DFT results

Task: estimate the r²SCAN result for the (112̄) surface plane of GdGa₁₈B₅N₂₄ [P1].
Answer: surface formation energy 1.47 J/m2

Q: What does r²SCAN+rVV10 give for the (12̄0) surface plane of K₁₉InSn(CN₂)₁₁ [P1]?
A: The surface formation energy is 0.38 J/m2.